According to r²SCAN, In$_2$CS (space group I$\bar{4}$2d) (+4.5% uniaxial strain along [110]) has an atomic volume of 21.1 Å3/atom.
At the MACE-MPA-0 (machine-learned potential) level, NiRuTi$_2$P$_2$ (space group I$\bar{4}$2d) shows a softest optical mode frequency at q = 0 (negative if unstable) of 115.2 cm^-1.
At the PBEsol level, In$_5$CuYb (space group P4/mmm) (remark: doubtful) shows an average DOS within approximately ±0.2 eV of the Fermi level of 0.371 states/eV per atom.
At the B1WC level, magnesium tin nitride (MgSnN$_2$) (space group R$\bar{3}$m) shows an atomic volume of 11.0 Å3/atom.
At the HSE06@PBE level, calcium zirconate (CaZrO$_3$) (space group Cmcm) shows a calculated E$_g$ of 5.55 eV.
According to r2SCAN+D4, C4H6N2Se3 (space group P21/c) (on the lattice of C4H6N2S3) has a CBM effective mass of 1.85 m_0.
At the OFR2 level, WVTe4 (space group Cmm2) (remark: doubtful: it includes the strain energy of another functional's geometry) shows a heat of formation of -0.19 eV/atom.
At the rVV10 level, C$_{26}$H$_{10}$N$_4$Te$_4$ (space group P$\bar{1}$) shows an atomic volume of 13.6 Å3/atom.
At the TASK level, Ti$_7$Sb (space group I4/mmm) shows an average DOS within approximately ±0.2 eV of the Fermi level of 0.957 states/eV per atom.
According to rVV10, krypton (Kr) (space group Fm$\bar{3}$m) (at 1.5 GPa) has an atomic volume of 36.1 Å3/atom.
According to MACE-MPA-0 (machine-learned potential), Co$_4$V$_3$TiGe$_4$ (space group Pm) (remark: without LO-TO splitting) has a highest optical phonon frequency at Γ of 302 cm^-1.
According to r²SCAN, Al$_2$Pt$_2$Co (space group Imm2) (on the lattice of CoAg2Al2) has a magnetic moment of 0.32 μB per atom.
At the r²SCAN level, SnMg$_2$SiN$_4$ (space group Aem2) shows a total-energy difference E − E(ordered I$\bar{4}$2m) of 19.12 meV/atom.
At the rVV10 level, C$_6$F$_8$O$_4$ (space group P$\bar{1}$) (at 1.5 GPa) shows a softest optical mode frequency at q = 0 (negative if unstable) of 62.25 cm^-1.
According to r²SCAN, BaLaFeRuO6 (space group I-4) has an atomic volume of 12.6 Å3/atom.
At the mBEEF level, PdUSb$_2$ (space group P4/nmm) shows an average DOS within approximately ±0.4 eV of the Fermi level of 0.883 states/eV per atom and a max. atomic spin moment m$_s$ of 2.179 μB.